{"compound": "atomic H adsorbed on α-quartz SiO2(10-10) with 7.6 vicinal silanols per nm²", "system": "coverage 0.76 per nm²", "method": "HSE06-D3//r2SCAN+rVV10", "remark": "the same calculation in r2SCAN+rVV10 missed its lab check", "E_slab+ads − E_slab − E_ads,free [eV]": -0.03, "adsorption energy using one-half the total energy of free H2 as the zero [eV]": 2.24}
{"compound": "pyrrole adsorbed on Si(100)-(2×1), with one Cl on each dimer atom", "system": "coverage 0.85 per nm², intact", "method": "ωB97M-V//r2SCAN+rVV10", "remark": "not checked against measurements", "E_slab+ads − E_slab − E_ads,free [eV]": -0.29}
{"compound": "SiH3(NMe2) adsorbed on aminated monoclinic HfO2(001), with 3.8 bridging NH2 and 3.8 bridging OH per nm²", "system": "coverage 0.95 per nm², intact", "method": "rev-vdW-DF2//r2SCAN+rVV10", "remark": "not checked against measurements; the surface is metastable, as it has a lower form", "E_slab+ads − E_slab − E_ads,free [eV]": -0.48}
{"compound": "AlMe2F adsorbed on hydroxylated α-Al2O3(0001), with 15.3 bridging OH per nm²", "system": "coverage 0.73 per nm², intact", "method": "HSE06-D3//r2SCAN+rVV10", "remark": "not checked against measurements; counts from the monomer, though the vapour can be largely dimers", "E_slab+ads − E_slab − E_ads,free [eV]": -2.09}